Computed values

* gas-phase reaction MoOBr4 → MoOBr3 + Br: RPBE//PBE0-D3(BJ) (remark: not checked against measurements) reaction enthalpy at 298 K 137.9 kJ/mol
* the gas-phase reaction GaMe2(NiPr2) → GaHMe2 + iPrN=CMe2: PBE0-D3(BJ) (remark: not checked against measurements) reaction enthalpy at 298 K 116.6 kJ/mol, reaction entropy at 298 K and 1 bar 194 J/(mol K)
* gas-phase reaction Rh(EtCp)(chd) + NH3 → Rh(NH2)(chd) + EtCpH, chd: 1,3-cyclohexadiene: PBE0-D3(BJ) (remark: not checked against measurements) reaction enthalpy at 298 K 200.5 kJ/mol, reaction entropy at 298 K and 1 bar 50 J/(mol K)
* gas-phase reaction MoOF4 + Si(NH2)(OSiH3)3 → Mo(NHSi(OSiH3)3)(OH)F4, second reactant: a molecular model of an amino group on oxide; surface modeled: silicon oxynitride: PBE0-D3(BJ)//ωB97X-D3(BJ) (remark: not checked against measurements) reaction enthalpy at 298 K 40.0 kJ/mol
* gas-phase ligand exchange Ru(CH3)Cp(CO)2 + BH3 → RuHCp(CO)2 + BH2CH3: PBE0-D3(BJ)//ωB97X-D3(BJ) (remark: not checked against measurements) reaction enthalpy at 298 K -88.2 kJ/mol
* the gas-phase insertion SiH(N(CH3)2)3 + SiH2 → CH3N(CH3)Si(N(CH3)2)(SiH3)N(CH3)CH3: PBE0-D3(BJ)//ωB97X-D3(BJ) reaction enthalpy at 298 K -240.9 kJ/mol
* gas-phase reaction SiCl3OH → SiCl2O + HCl: optB88-vdW//PBE0-D3(BJ) (remark: not checked against measurements) reaction enthalpy at 298 K 253.6 kJ/mol
* the gas-phase ligand exchange TaF5 + SiCl4 → TaClF4 + SiCl3F: r²SCAN-D4//ωB97X-D3(BJ) (remark: not checked against measurements) reaction enthalpy at 298 K -22.7 kJ/mol
* silylation channel of the gas-phase AlH(CH₃)₂ + SiH₂Cl₂ reaction leading to Al(SiHCl₂)(CH₃)₂ + H₂: CCSD(T)//ωB97X-D3(BJ) (remark: not checked against measurements) reaction enthalpy at 298 K 7.7 kJ/mol
* the gas-phase reaction Ni(dmamp)2 + HF → NiF(dmamp) + Hdmamp, dmamp: 1-dimethylamino-2-methyl-2-propoxo: PBE0-D3(BJ) (remark: not checked against measurements; a ground state's spin is unsure) reaction enthalpy at 298 K 39.5 kJ/mol, reaction entropy at 298 K and 1 bar 106 J/(mol K)
* bimolecular gas-phase abstraction step SiH₃ + IrCl₃ → SiH₃Cl + IrCl₂: CCSD(T)//ωB97X-D3(BJ) (remark: the same calculation in ωB97M-V missed its lab check on transition metals' reaction enthalpies; strong spin-orbit coupling is left out) reaction enthalpy at 298 K -209.4 kJ/mol
* the gas-phase reaction TaMe5 + NH3 → TaMe4(NH2) + CH4: r²SCAN-D4//PBE0-D3(BJ) (remark: not checked against measurements) reaction enthalpy at 298 K -109.9 kJ/mol
* gas-phase reaction Hf(NEtMe)(OMe)3 → HfH(OMe)3 + MeN=CHMe: r²SCAN-D4//PBE0-D3(BJ) (remark: not checked against measurements) reaction enthalpy at 298 K 169.4 kJ/mol
* the gas-phase oxidative addition IrCp(CO) + CH3OH → IrH(CH3O)Cp(CO): PBE0-D3(BJ)//ωB97X-D3(BJ) (remark: the same calculation in ωB97M-V missed its lab check on transition metals' reaction enthalpies; strong spin-orbit coupling is left out) reaction enthalpy at 298 K -131.3 kJ/mol
* gas-phase reaction InCl2(NEtMe) → InHCl2 + MeN=CHMe: ωB97M(2)//PBE0-D3(BJ) (remark: not checked against measurements) reaction enthalpy at 298 K 81.1 kJ/mol
* bimolecular gas-phase abstraction step SiCl₃ + SiHCl₃ → SiCl₄ + SiHCl₂: PBE0-D3(BJ)//ωB97X-D3(BJ) reaction enthalpy at 298 K 5.7 kJ/mol
* gas-phase reaction HfF3 → HfF2 + F: CCSD(T)//PBE0-D3(BJ) (remark: not checked against measurements) reaction enthalpy at 298 K 641.5 kJ/mol
* gas-phase reaction PH2(NEtMe) → PH2(NHMe) + C2H4: CCSD(T)//PBE0-D3(BJ) (remark: not checked against measurements) reaction enthalpy at 298 K 75.1 kJ/mol
* gas-phase reaction RuCp2 + H2O → RuCp(OH) + CpH: PBE0-D3(BJ) (remark: not checked against measurements) reaction enthalpy at 298 K 273.1 kJ/mol, reaction entropy at 298 K and 1 bar 68 J/(mol K)
* the gas-phase protolysis Pt(acac)2 + CH3OH → Pt(CH3O)(acac) + Hacac, Hacac: acetylacetone (enol), acac: acetylacetonate: PBE0-D3(BJ)//ωB97X-D3(BJ) (remark: the same calculation in ωB97M-V missed its lab check on transition metals' reaction enthalpies) reaction enthalpy at 298 K 195.9 kJ/mol
* gas-phase reaction AlH(CH3)F → AlHF + CH3: r²SCAN+rVV10//PBE0-D3(BJ) (remark: not checked against measurements) reaction enthalpy at 298 K 322.9 kJ/mol
* gas-phase reaction W(OMe)6 + H2O → W(OH)(OMe)5 + MeOH: ωB97M(2)//PBE0-D3(BJ) (remark: not checked against measurements) reaction enthalpy at 298 K 18.5 kJ/mol
* the gas-phase ligand exchange Ni(CH2CHCH2)Cp + AlCl3 → Ni(CH2CHCH2)Cl + AlCpCl2: r²SCAN-D4//ωB97X-D3(BJ) (remark: not checked against measurements) reaction enthalpy at 298 K 108.3 kJ/mol
* the gas-phase reaction CH3N(CH3)CH2CH2NCH2 → HN(CH3)2 + CH2CHNCH2: PBE0-D3(BJ) (remark: not checked against measurements) reaction enthalpy at 298 K 69.9 kJ/mol, reaction entropy at 298 K and 1 bar 174 J/(mol K)